| Formula | Space group | Method | Result |
|---|---|---|---|
| ZrAl₃C₃ | P6₃/mmc | PBEsol | density 4.26 g/cm³; energy above competing phases 15 meV/atom; states at Fermi level 0.14 per eV per atom |
| Mg₂CdN₂ | I4/mmm | r2SCAN | density 3.64 g/cm³; energy above competing phases 110 meV/atom; cohesive energy 3.32 eV/atom |
| TiTa₃W₉Ru₂ | I4mm | r2SCAN | density 16.98 g/cm³; energy above competing phases 12 meV/atom; cohesive energy 7.74 eV/atom; states at Fermi level 0.42 per eV per atom |
| Ga₄Te₃Se₃ | P1 | r2SCAN+rVV10 | density 5.30 g/cm³; cohesive energy 3.30 eV/atom |
| Bi4Te | P3m1 | r2SCAN+rVV10 | density 9.20 g/cm³; energy above competing phases 32 meV/atom; cohesive energy 2.58 eV/atom; states at Fermi level 0.126 per eV per atom |
| Li₂Ti₃Fe₂Co₂Ge₃ | Imm2 | r2SCAN+rVV10 | density 7.02 g/cm³; cohesive energy 4.56 eV/atom |
| 2H-LiNbS₂ | P6₃/mmc | r2SCAN | density 4.29 g/cm³; energy above competing phases -61 meV/atom; cohesive energy 4.98 eV/atom |
| Zr₄Nb₄Ni | I4/mmm | r2SCAN | density 7.63 g/cm³; energy above competing phases 74 meV/atom; cohesive energy 5.93 eV/atom; states at Fermi level 1.28 per eV per atom |